DFT results

When Zn2SbI (I-42d) is calculated with r2SCAN+D4, the net spin moment is 0.00 μB per atom.

We ran r²SCAN on Cs6LaSc(AsO4)4 (P-3m1) and found that its net spin moment is 0.00 μB per atom.

We ran r²SCAN on Ba2SrYPd4 (Pmm2) and found that its volume is 27.7 A^3/atom.

We ran r2SCAN+rVV10 on Na2ZrN2 (P-3m1) and found that its volume is 17.1 A^3/atom.